{"compound": "AgIn6Au5Sn3", "space_group": "P1", "system": "Ga substituting for In (site 1 of 6), 1 in 12", "method": "DFT-PBEsol", "substitution energy [eV]": 0.15}
{"compound": "MgTiFe₄", "space_group": "F4̄3m", "system": "substitutional Mn impurity at the Mg site, 1 of 4 replaced", "method": "DFT-PBEsol", "remark": "doubtful", "substitution energy [eV]": 0.08}
{"compound": "wolframite indium tantalate", "space_group": "P2/c", "system": "substitutional Al impurity at the In site, 1 of 8 replaced", "method": "r2SCAN+D3(BJ)", "remark": "doubtful: it includes the strain energy of another functional's geometry", "substitution energy [eV]": -2.81}
{"compound": "ZrPdSi", "space_group": "Pnma", "system": "substitutional Mn impurity at the Pd site, 1 of 8 replaced", "method": "r2SCAN+rVV10", "remark": "doubtful: it includes the strain energy of another functional's geometry", "substitution energy [eV]": 0.94}
{"compound": "Y₂BiO₂", "space_group": "I4/mmm", "system": "substitutional Zr impurity at the Bi site, 1 of 5 replaced", "method": "DFT (r2SCAN)", "substitution energy [eV]": 2.51}
{"compound": "Ba₂Zn₄In₃Sn", "space_group": "P4̄m2", "system": "substitutional Li impurity at the Zn site (site 2 of 3), 1 of 16 replaced", "method": "hybrid DFT (HSE06)", "substitution energy [eV]": -0.06}
{"compound": "BaSi2", "space_group": "R-3m", "system": "Ga substituting for Si (site 2 of 2), 1 in 16", "method": "DFT (r2SCAN)", "substitution energy [eV]": -0.23}
{"compound": "CdBi2", "space_group": "I4122", "system": "Ag substituting for Cd, 1 in 8", "method": "PET-OMat-S (machine-learned potential)", "substitution energy [eV]": 0.44}
{"compound": "ordered GaAs₀.₇₅Sb₀.₂₅", "space_group": "I4̄2m", "system": "substitutional Pb impurity at the Ga site, 1 of 20 replaced", "method": "DFT (r2SCAN)", "substitution energy [eV]": 1.74}
{"compound": "rhombohedral Al4C3", "space_group": "R-3m", "system": "Rh substituting for Al (4-fold site), 1 in 28", "method": "hybrid DFT (HSE06)", "substitution energy [eV]": 3.86}
{"compound": "PuRh₃", "space_group": "Pm3̄m", "system": "substitutional Sn impurity at the Rh site, 1 of 24 replaced", "method": "PET-OMat-S (machine-learned potential)", "substitution energy [eV]": -0.59}
{"compound": "B2 VRu", "system": "substitutional In impurity at the vanadium site, 1 of 16 replaced", "method": "DFT-PBEsol", "substitution energy [eV]": 0.32}
{"compound": "VMnFeAl", "space_group": "F4̄3m", "system": "substitutional Sn impurity at the Al site, 1 of 8 replaced", "method": "optB88-vdW", "remark": "doubtful: it includes the strain energy of another functional's geometry", "substitution energy [eV]": 1.41}
{"compound": "Ba₂Rh₃PdSb₄", "space_group": "C222", "system": "substitutional Ge impurity at the Sb site (site 2 of 3), 1 of 12 replaced", "method": "hybrid DFT (HSE06)", "substitution energy [eV]": 0.58}
{"compound": "TaMoSi2C4", "space_group": "P3m1", "system": "Sc substituting for Mo, 1 in 4", "method": "r2SCAN+SOC", "substitution energy [eV]": -1.34}
{"compound": "Zr₄MnRh₃", "space_group": "P4/mmm", "system": "substitutional Ta impurity at the Zr site (8-fold site), 1 of 16 replaced", "method": "r2SCAN+SOC", "substitution energy [eV]": 1.15}
{"compound": "Pd3Ni3In14", "space_group": "R3m", "system": "Pt substituting for Ni, 1 in 6", "method": "MACE-MPA-0 (machine-learned potential)", "substitution energy [eV]": -0.98}
{"compound": "baddeleyite-type TaNO", "system": "substitutional Zn impurity at the Ta site, 1 of 8 replaced", "method": "SevenNet-l3i5 (machine-learned potential)", "substitution energy [eV]": 6.71}
{"compound": "ordered Hf₀.₈Ti₀.₂C", "space_group": "I4/m", "system": "substitutional Sc impurity at the Ti site, 1 of 4 replaced", "method": "PET-OMat-S (machine-learned potential)", "substitution energy [eV]": 0.61}
{"compound": "ordered Mg₀.₁₂₅Cd₀.₈₇₅S", "space_group": "P3m1", "system": "substitutional Hg impurity at the Cd site (site 2 of 3), 1 of 14 replaced", "method": "DFT-PBEsol", "substitution energy [eV]": 0.92}
{"compound": "SnGe₅Si₈", "space_group": "Imm2", "system": "substitutional As impurity at the Ge site (site 3 of 5), 1 of 10 replaced", "method": "DFT (LDA)", "remark": "doubtful: it includes the strain energy of another functional's geometry", "substitution energy [eV]": 0.49}
{"compound": "Ca₄Au₅Si₃", "space_group": "Cm", "system": "substitutional Sn impurity at the Si site (site 3 of 3), 1 of 9 replaced", "method": "DFT (r2SCAN)", "substitution energy [eV]": -0.08}
{"compound": "ordered Mg₀.₇₅Cd₀.₂₅S", "space_group": "P4̄3m", "system": "substitutional Tl impurity at the Cd site, 1 of 8 replaced", "method": "SevenNet-0 (machine-learned potential)", "substitution energy [eV]": 0.99}
{"compound": "Y₄CS₃", "space_group": "I4/mmm", "system": "substitutional Cl impurity at the S site (site 1 of 2), 1 of 12 replaced", "method": "r2SCAN+rVV10", "substitution energy [eV]": 1.32}
{"compound": "trirutile-type MgBi₂O₆", "system": "substitutional S impurity at the O site (site 1 of 2), 1 of 24 replaced", "method": "DFT (r2SCAN)", "substitution energy [eV]": 3.00}
{"compound": "TaCoCuAl", "space_group": "F4̄3m", "system": "substitutional Rh impurity at the Co site, 1 of 8 replaced", "method": "hybrid DFT (HSE06)", "substitution energy [eV]": -1.65}
{"compound": "hafnium trisulfide", "space_group": "P2₁/m", "system": "substitutional Mo impurity at the Hf site, 1 of 8 replaced", "method": "vdW-DF3-opt1", "remark": "doubtful: it includes the strain energy of another functional's geometry", "substitution energy [eV]": 3.46}
{"compound": "beta-Li3TaO4", "space_group": "C2/c", "system": "Co substituting for Li (site 3 of 3), 1 in 12", "method": "BEEF-vdW", "remark": "doubtful: it includes the strain energy of another functional's geometry", "substitution energy [eV]": 3.93}
{"compound": "CdSn₃Te₄", "space_group": "P4/mmm", "system": "substitutional Cu impurity at the Sn site (site 1 of 2), 1 of 12 replaced", "method": "r2SCAN+SOC", "remark": "doubtful: it includes the strain energy of another functional's geometry", "substitution energy [eV]": 0.62}
{"compound": "BaMg₈Al₄", "space_group": "I4/mmm", "system": "substitutional Au impurity at the Mg site (10-fold site), 1 of 32 replaced", "method": "MS-PBEl", "remark": "doubtful: it includes the strain energy of another functional's geometry", "substitution energy [eV]": -1.40}
{"compound": "Au₃Cu₂Ge", "space_group": "P4/mmm", "system": "substitutional Pb impurity at the Ge site, 1 of 4 replaced", "method": "AM05", "remark": "doubtful: it includes the strain energy of another functional's geometry", "substitution energy [eV]": 0.23}
{"compound": "TaV₂MoO₆", "space_group": "P1", "system": "substitutional F impurity at the O site (site 2 of 2), 1 of 18 replaced", "method": "DFT (r2SCAN)", "remark": "doubtful", "substitution energy [eV]": 1.42}